Simulation summary

When an orthorhombic (Pca2_1) HfO2(001) ferroelectric capacitor with W(110) electrodes at zero bias (8 cation planes thick, bcc W strained to fit the film, abrupt single-domain model, polarization counted from cubic fluorite, with 1/2 N added for each outermost cation at its top interface, polarized toward the top interface) is calculated with PBEsol on r2SCAN+rVV10 geometries (remark: the same calculation in HSE06 missed its lab check), the EC − EF at the interface that the polarisation points away from is 1.53 eV, the n-type SBH (polarization into the interface) is 1.72 eV, the EF − EV at the interface that the polarisation points away from is 2.87 eV and the hole Schottky barrier height with polarization pointing toward the interface is 2.68 eV.

When aqueous [Pb(C2H7O7P2)(H2O)4]⁺ (distorted pentagonal pyramidal, singlet, ligand bound by 2 phosphoryl O, protonated at alcohol O and phosphoryl O ×3; ligand, in any protonation state: 1-hydroxyethane-1,1-diphosphonate) is calculated with ωB97M-V/SMD//B3LYP-D4 with no outer waters, the lowest Wiberg bond order from lead to the ligand's P-bound O is 0.19, the WBI_max(Pb–O_P), ligand phosphoryl O is 0.34, the smallest WBI between Pb and a coordinated water molecule is 0.15 and the Pb–H₂O Wiberg bond order (highest value) is 0.18.

When a Ga atom (with a share of the trapped electrons; neighbours O at 1.93, 1.96 and 2.00 Å; nearest metal Ga at 2.62 Å; 1.3 Å from the defect) at an O vacancy (charge 0; the missing O was bonded to 1 In and 2 Ga; nearest metals Ga at 1.3 Å, Ga at 1.4 Å, In at 2.6 Å, Ga at 3.3 Å and In at 3.7 Å) in amorphous In-Ga oxide (In:Ga = 1:5) is calculated with HSE06 on r2SCAN geometries (remark: such values missed their lab check; a learned potential made the glass), the C_Q(⁷¹Ga) is -21.7 MHz and the EFG asymmetry parameter η is 0.44.

We ran TASK on Ga on Al's site near the interface of amorphous Al2O3 on amorphous InGa3Zn2O8 (5.1 Å into the amorphous Al2O3 from interface 1, at a site bonded to 6 O) (remark: one site in one model; shallow levels aren't counted) and found that its stable defect charge from VBM to CBM of amorphous InGa3Zn2O8 is 0.00 e.

When Hf0.5Zr0.5O2 in the tetragonal P42/nmc structure with Ta replacing 12.5% of the cations and N replacing 6.25% of the anions (σ = 0, single SQS configuration, Hf14Zr14Ta4O60N4) is calculated with r2SCAN+rVV10 (remark: the tetragonal cell is distorted, and is tetragonal only on average; the atoms moved further after the cell was relaxed, which leaves some stress), the mass per unit volume is 8.573 g/cm3 and the effective frequency of the polar lattice vibrations is 211 1/cm.

We ran r2SCAN on the bound Ar–vacancy pair, with the vacancy on the Ni site, in Ni2Al3 (space group P-3m1) (remark: not checked against measurements) and found that its log10 of the vacancy concentration per host atom required to trap 50% of the Ar at 100 °C is -20.7, its log10 of the vacancy concentration per host atom required to trap 50% of the Ar at 400 °C is -11.9 and its log10 of the vacancy concentration per host atom required to trap 50% of the Ar at 800 °C is -7.8.

We ran HSE06 ΔSCF on r2SCAN geometries on an In atom (with a share of the trapped electrons; neighbours O at 2.08, 2.14, 2.19, 2.29 and 2.43 Å; nearest metal Ga at 2.85 Å; 2.31 Å from the defect) at an O vacancy (charge 0; the missing O was bonded to 3 In and 1 Ga; nearest metals In at 1.5 Å, Ga at 1.8 Å, In at 2.3 Å, In at 2.4 Å and Zn at 3.0 Å) in amorphous oxide with a metal composition of In:Ga:Zn = 3:1:2 (remark: not checked against measurements; a learned potential made the glass; it may ionize in a larger cell) and found that its indium 3d core-level binding energy minus its mean value in the film without defects is -0.33 eV.

We ran harmonic transition-state theory on RPBE//rev-vdW-DF2 on the reaction Ti(N(CH3)2)3(Cp)* → Ti(cyclo[CCHCHCHCH])(N(CH3)2)3* + H* on Si-terminated C54-TiSi2(111) precovered with 2.8 (Cp) per nm² (1.82 nm² of surface per periodic cell) (remark: may be too fast, as any rise to the separated fragments isn't counted; the reactant is unbound in this method, so this means little) and found that its decadic logarithm of the forward rate coefficient in s⁻¹ at 200 °C is -21.3, its decadic logarithm of the forward rate coefficient in s⁻¹ at 300 °C is -15.8 and its decadic logarithm of the forward rate coefficient in s⁻¹ at 400 °C is -11.9.